Calculated properties

Within PBEsol ΔSCF on r2SCAN+rVV10 geometries, a surface Ge atom (bonded to 4 Ge, and to Ru of the adsorbate; 1.9 Å below the adsorbate-free surface's top heavy atom) beside intact adsorbed Ru(EtCp)2 on adsorbate-free Ge(100) with buckled Ge-Ge dimers in a p(2×2) arrangement (coverage 0.78 per nm²) (remark: its lab check passed, but had no case like this; partly dissociated, with a bond stretched by over 18%; a 3p hole stands in for the 3d one) is found to have an E_B(Ge 3d5/2) (adsorbate-free surface E_vac = 0, calibrated to one experimental line) of 33.89 eV and a Ge 3d5/2 binding energy shift relative to the substrate peak of 0.07 eV.

Within transition-state theory with Eckart tunneling on ωB97M-V//ωB97X-D3(BJ), the gas-phase reaction Nb(CH3)3Cl2 + HI → Nb(CH3)3ClI + HCl (remark: this method missed its lab check on rates) is found to have a log10(k_∞/k_coll) at 100 °C of -12.9, a log10(k_∞/k_coll) at 200 °C of -11.0, a log10(k_∞/k_coll) at 300 °C of -9.8 and a log10(k_∞/k_coll) at 400 °C of -8.8.

The Ge solute atom at the (110) surface of Mo [Im-3m, #229] (unreconstructed, with the step along [1-11], on the vicinal (5 4 -1) surface with terraces 11.5 Å wide, one Ge per 8.1 Å of step) was studied in DFT-PBEsol (remark: the same calculation in r2SCAN+rVV10 missed its lab check), where its terrace-to-step segregation energy (lowest-energy site on each, positive for enrichment at steps) equals 0.31 eV, its change in step energy per unit length on moving Ge from the terrace to the step equals -38 meV/Å, its log₁₀(θ_step/θ_terrace) for the most favorable step and terrace sites in the dilute Boltzmann limit at 25 °C equals 5.2, its log₁₀(θ_step/θ_terrace) for the most favorable step and terrace sites in the dilute Boltzmann limit at 200 °C equals 3.3 and its log₁₀(θ_step/θ_terrace) for the most favorable step and terrace sites in the dilute Boltzmann limit at 400 °C equals 2.3.

An N atom (bonded to 2 H and C) of gaseous methylamine (MeNH2) (isolated molecule) was studied in all-electron r2SCAN ΔSCF on r2SCAN+rVV10 geometries, where its N 1s core-level shift with respect to N bound to 3 H atoms in gaseous NH3 equals -0.42 eV.

the intermediate in the aqueous cleavage of the Si-O bond of Si(NH2)(OH)2-OSiH3 (a cluster model of silicon oxynitride) by F⁻ with NH4⁺ (3 further explicit waters, etchant at 1 mol/L, its parts already together, associative path; at this point: adduct) was studied in ωB97M-V/SMD//B3LYP-D4, where its Wiberg bond order (WBO) of the silicon–oxygen bond to the leaving group equals 0.52, its IAO net charge q(Si) of the central atom equals 1.86 e, its leaving-oxygen IAO charge equals -1.03 e and its Wiberg bond index of the newly formed Si–F bond equals 0.46.

Within HSE06 (relaxed in HSE06), interstitial H in amorphous In-Ga-Zn-O with an In:Ga:Zn atomic ratio of 3:1:2 (168-atom sample no. 3, Fermi level at the conduction band minimum, against ½H2) (remark: a learned potential made the glass; the activation energy is too high, to judge by measurements; corrected for the glass's own relaxation) is found to have a combined formation (lowest) and long-range migration energy, E_f + E_b, in the +1 charge state of 0.10 eV.

Au_{i} in rhombohedral YOF was studied in r2SCAN with HSE06 band edges (remark: a lower state may be missing; the guest may have taken a host atom's site; a further charge may be stable), where its lowest stable net charge equals -1 e.

Within r2SCAN ΔSCF on r2SCAN+rVV10 geometries, an Al atom (bonded to 3 Cl, and to 3 O of the surface) of intact adsorbed Al2Cl6 on α-Al2O3 (0001) (hydroxylated, bridging OH: 15.3 nm⁻²) (coverage 0.73 per nm²) (remark: its lab check passed, but had no case like this; partly dissociated, with a bond stretched by over 18%) is found to have an Al 2p3/2 binding energy shift relative to the substrate peak of 1.57 eV, a ΔBE_initial(Al 2p3/2) vs. substrate peak of 1.58 eV and a core-hole screening contribution to the Al 2p3/2 BE shift relative to the substrate signal of -0.01 eV.

SiHCl3/fluorinated rutile-TiO2(110) (F_t 5.2 nm⁻², F_br 5.2 nm⁻²) (coverage 0.87 per nm², intact) was studied in r2SCAN+rVV10 (remark: the surface is metastable, as it has a lower form; at best metastable, as a reacted form is lower in r2SCAN+rVV10), where its sum of the net atomic Bader charges over the adsorbate equals 0.04 e and its adsorption-induced vacuum level shift equals -0.28 eV.

Within rev-vdW-DF2, the band of the skeletal bend at C bonded to three C and Pt (mixed with the skeletal bend at CH bonded to two C, Ir and Pt; Ir-C stretch of CH2 bonded to C and Ir; the 2nd highest in wavenumber of 3 such; one mode per cell) at the reacting site after the step Pt(MeCp)Me3 → C9H15Pt* + H* (Pt(MeCp)Me3 dissociates at a C-H bond of the ring's methyl) on bare Ir(111) (1.0 nm² cell) (remark: such values missed their lab check in r2SCAN+rVV10; the product may have lower forms) is found to have a harm. freq. of 563 cm^-1.

An O atom (bonded to 3 Ga and 1 Zn; 3.98 Å from the defect) at an O vacancy holding two H (charge 0; as two H on metals; the missing O was bonded to 3 Ga; nearest metals Ga at 1.7 Å, Ga at 1.9 Å, Ga at 2.3 Å, Ga at 3.3 Å and Ga at 3.4 Å) in amorphous Ga-Zn oxide (Ga:Zn = 5:1) was studied in LAK on r2SCAN geometries (remark: such values missed their lab check; a learned potential made the glass), where its ¹⁷O C_Q equals -3.14 MHz.

An Al atom (bonded to 6 O at 1.83 to 2.06 Å; 5.4 Å into the amorphous Al2O3 from the electrode's outer plane) in a stack of TaN(001)/a-Al2O3/TaN(001) MIM structure was studied in r2SCAN ΔSCF (remark: atoms' shifts narrowly missed their lab check; one small model of the interface; the stack has a lower, rebuilt form; the oxide's binding energies are probably too high), where its Al 2p BE (vs. E_F, calibrated to one measured line) equals 76.68 eV.

Within PBEsol ΔSCF on HSE06 geometries, an added W atom (bonded to 6 O at 1.77 to 2.12 Å; 2.7 Å into the amorphous InGaZn4O7 from the interface) at W on Zn's site with added H (charge +5; 1.9 Å into the amorphous InGaZn4O7 from the interface) in a stack of amorphous Al2O3/amorphous InGaZn4O7 heterostructure (remark: atoms' shifts narrowly missed their lab check; one small model of the interface; includes a wider rearrangement of the stack; an unsure alignment) is found to have a W 4f7/2 peak position (binding energy, amorphous InGaZn4O7 VBM at zero, calibrated to one experimental peak) of 33.60 eV.

the reaction Co(iPr-amd)2* → Co(CH3CH(CH3)NC(CH2)NCH(CH3)CH3)(iPr-amd)* + H* on Si-terminated CoSi2(111) precovered with 6.1 H per nm² (1.49 nm² cell, iPr-amd: N,N'-diisopropylacetamidinate) was studied in optB88-vdW//rev-vdW-DF2 (remark: the same calculation in rev-vdW-DF2 missed its lab check on clean surfaces' barriers), where its reaction barrier measured from the adsorbed reactant equals 0.92 eV.

Within r2SCAN+rVV10//rev-vdW-DF2, CH3C(CH3)CH3* → CH3C(CH2)CH3* + H* on Si-terminated tetragonal WSi2(112) with 14.5 preadsorbed Si atoms/nm² (1.24 nm² cell) (remark: the same calculation in rev-vdW-DF2 missed its lab check on clean surfaces' barriers; the surface itself rearranges; an adsorbed state may be short-lived; the layer rearranges into a lower form than its reference; the search may have missed a lower arrangement of the layer) is found to have a reverse reaction barrier with respect to separately adsorbed products of 2.48 eV.

Within hybrid DFT (HSE06), Au_{Mg} in MgO (net spin 1 μB at charge 0 and 0 μB at charge -1) is found to have a trap level E_t − E_v (0/1−) of 3.42 eV and a trap depth E_c − E_t (0/1−) of 3.12 eV.